Calculated properties

compound & symmetry & observed & theory & remark & computed bandgap [eV] \\
\hline
Y$_2$CuO$_4$ & I4/mmm & - & DFT (r2SCAN) & - & 0.00 \\
Cu2In2SSe3 & C2 & CuInS0.5Se1.5 (alloy, I-42d): band gap 1.0 eV (film, spray pyrolysis) & DFT (LDA) & doubtful: the gap is so narrow that the bands may be crossed or inverted & 0.02 \\